Simulation summary

## near-interface oxygen vacancy in a-Al2O3/a-SiO2, 2.1 Å into the amorphous Al2O3 from interface 1
HISS results
remark: one site in one model; a metastable level in HSE06; an unsure charge correction; a lower structure may be missing; the same calculation in HSE06 missed its lab check
transition level above valence band of amorphous Al2O3 (+2/+1): 5.13 eV